According to r²SCAN+rVV10//rev-vdW-DF2, the surface reaction MoF_ad → Mo_ad + F_ad on C/Mo(110) (C precoverage 8.9 atoms nm⁻²) (lateral cell area: 1.12 nm²) (remark: the same calculation in rev-vdW-DF2 missed its lab check on clean surfaces' barriers; the surface itself rearranges; the layer rearranges into a lower form than its reference; the layer has a lower arrangement that the search missed; the barrier may be too high, as the path starts above the reactants' lowest state; the layer rearranges into a higher form than its reference, and a lower one may exist; may include a further rebuilding of the surface; the barrier may be too low, as DFT didn't follow the whole path) has a reverse barrier height, E_b,rev, from products at infinite separation on the surface of 1.34 eV.
According to rev-vdW-DF2, the reaction H2* → 2 H* on Rh(111) precovered with 2.0 CH2CHCH2 per nm² (1.01 nm² cell) (remark: this method missed its lab check on clean surfaces' barriers) has a reverse barrier height, E_b,rev, from products at infinite separation on the surface of 0.64 eV, a transition-state energy relative to the gas-phase reactant of -0.38 eV and a TS energy shift, covered minus clean surface, gas-referenced of 0.06 eV.
At the r²SCAN+rVV10//rev-vdW-DF2 level, Si2H6(a) → SiH3SiH2(a) + H(a) on Si-terminated t-MoSi2(112) predosed to a coverage of 19.4 Mo atoms/nm² (lateral cell area: 1.24 nm²) (remark: the same calculation in rev-vdW-DF2 missed its lab check on clean surfaces' barriers; an adsorbed state may be short-lived; a pose with a barely broken bond is lower; the surface itself rearranges; the layer rearranges into a lower form than its reference; only an estimate, as no saddle converged) shows a reverse barrier height, E_b,rev, from products at infinite separation on the surface of 1.14 eV.